Simulation summary

HSE06 predicts that a (14-50)-oriented surface of Y3ScO6 (space group R-3, No. 148) (O-terminated, with Y3O5 beneath, from the bulk band edges) has an ionisation energy of 5.9 eV.